Computed values

bismuth manganese trioxide (No. 185) was studied in r2SCAN+rVV10, where its magnetization allowing for noncollinear spins equals 0.00 T and its net magnetisation per magnetic atom with non-collinear spins allowed equals 0.00 μB.
CsFeO2 (No. 138) was studied in r2SCAN+U, where its magnetization allowing for noncollinear spins equals 0.00 T and its stabilization energy of the lowest collinear or noncollinear state relative to the ferromagnet equals 320 meV per magnetic atom.
Within r2SCAN, Fe6Ta4O19 (No. 162) is found to have a magnetization allowing for noncollinear spins of 0.00 T and a net magnetisation per magnetic atom with non-collinear spins allowed of 0.00 μB.
Within r2SCAN, Fe7Ta3O18 (No. 149) is found to have a magnetization allowing for noncollinear spins of 0.00 T and a net magnetisation per magnetic atom with non-collinear spins allowed of 0.00 μB.
NaMn2ScO4 (R-3m) was studied in r2SCAN+U, where its magnetization allowing for noncollinear spins equals 0.00 T and its net magnetisation per magnetic atom with non-collinear spins allowed equals 0.00 μB.
LuCu3CrTc3O12 (R-3) was studied in r2SCAN+U, where its magnetization allowing for noncollinear spins equals 0.20 T and its stabilization energy of the lowest collinear or noncollinear state relative to the ferromagnet equals 172 meV per magnetic atom.
Within r2SCAN+U, Ba2CoFe2O7 (No. 113) is found to have a magnetization allowing for noncollinear spins of 0.17 T and a net magnetisation per magnetic atom with non-collinear spins allowed of 0.97 μB.
MnFe6In4GaO18 (No. 58) was studied in r2SCAN+U+rVV10, where its magnetization allowing for noncollinear spins equals 0.10 T and its stabilization energy of the lowest collinear or noncollinear state relative to the ferromagnet equals 213 meV per magnetic atom.
trimanganese silicide (No. 194) was studied in r2SCAN, where its magnetization allowing for noncollinear spins equals 0.00 T and its stabilization energy of the lowest collinear or noncollinear state relative to the ferromagnet equals 184 meV per magnetic atom.
Fe2AlIrO6 (No. 58) was studied in r2SCAN, where its magnetization allowing for noncollinear spins equals 0.00 T and its net magnetisation per magnetic atom with non-collinear spins allowed equals 0.00 μB.
Within r2SCAN+U, LiMnFeO3 (No. 8) is found to have a magnetization allowing for noncollinear spins of 0.00 T and a net magnetisation per magnetic atom with non-collinear spins allowed of 0.00 μB.
Within r2SCAN, Nb2V4O9 (No. 144) is found to have a magnetization allowing for noncollinear spins of 0.00 T and a stabilization energy of the lowest collinear or noncollinear state relative to the ferromagnet of 243 meV per magnetic atom.
iron sesquioxide (No. 187) was studied in r2SCAN+U, where its magnetization allowing for noncollinear spins equals 0.00 T and its net magnetisation per magnetic atom with non-collinear spins allowed equals 0.00 μB.
CuFeSc2O5 (No. 187) was studied in r2SCAN+U+rVV10, where its magnetization allowing for noncollinear spins equals 0.00 T and its net magnetisation per magnetic atom with non-collinear spins allowed equals 0.00 μB.